Simulation summary

amorphous HfO₂ with 6.7×10¹⁴ OH/cm², reaction [C4H9S]* + HfCp(OMe)3 → OMe* + [C4H9S]Hf(C5H5)(OMe)2 (HfCp(OMe)3 = (cyclopentadienyl)trimethoxohafnium) at a full inhibitor layer of butanethiol (bound by BuSH + OH* → C4H9S* + H2O; 3.3 per nm²), 1.19 nm² supercell, gas pressure 10 Pa / transition-state theory on optB88-vdW//r²SCAN+rVV10 (remark: not checked against measurements; from a constrained structure, not a true saddle; in the adsorbed product the ligand only bridges to the surface; one patch of a glass that a learned potential made; with estimated vibrations) / log10 of the reverse rate constant in s⁻¹ at 250 °C 12.1
bare W(110), reaction [C4H9S]* + MoOF4 → F* + [C4H9S]MoOF3* at a full inhibitor layer of butanethiol (bound by BuSH → C4H9S* + ½ H2; 6.1 per nm²), 1.48 nm² cell, gas at 10 Pa / transition-state theory on optB88-vdW//r²SCAN+rVV10 (remark: not checked against measurements; from a constrained structure, not a true saddle; the adsorbed precursor is ionized, so this holds only at about one per cell; the separated products may be too high; the top may be a constrained point on the way into the layer; with estimated vibrations) / log10 of the site-normalised net rate (s⁻¹) at 250 °C, parallel reactions not considered -11.1 / log10 of the site-normalised net rate (s⁻¹) at 400 °C, parallel reactions not considered -8.9 / log10 of the site-normalised net rate (s⁻¹) at 550 °C, parallel reactions not considered -8.3
bare Ru(0001), tricarbonyl(trimethylenemethane)ruthenium adsorbed on a full inhibitor layer of 1-hexene (bound by BuCHCH2 → C6H11* + ½ H2; 4.4 per nm²), less one molecule per cell,, 1.57 nm² cell / rev-vdW-DF2//r²SCAN+rVV10 (remark: not checked against measurements; it binds more strongly between the inhibitors) / ΔE_ads for the molecularly adsorbed state (negative = stable) -0.63 eV
TiN (100), bare, reaction [C7H6O]* + Mo(CO)6 → [C7H6O]Mo(CO)5* + CO at a full inhibitor layer of benzaldehyde (bound by benzaldehyde → benzaldehyde*; 2.2 per nm²), less one molecule per cell,, 1.78 nm² supercell, gas pressure 10 Pa / transition-state theory on rev-vdW-DF2//r²SCAN+rVV10 (remark: not checked against measurements; with estimated vibrations) / log10 γ (γ = reaction probability per collision) at 250 °C -3.7